MnTiO3(01-12) on a ZnGeP2(100) substrate | r2SCAN+rVV10 | work of separation 1.09 J/m² | shortest distance across 1.80 Å | interface dipole -0.26 eV
tetragonal MoO2(100) on a SrSi6N8(010) substrate | r2SCAN+rVV10 | shortest distance across 1.60 Å | interface dipole 1.94 eV